## *CH₂CHCC + *O → *CHCHCC + *OH on Rh(100)
optB88-vdW//rev-vdW-DF2 results
remark: the same calculation in rev-vdW-DF2 missed its lab check
Ea relative to separately adsorbed reactants: 1.33 eV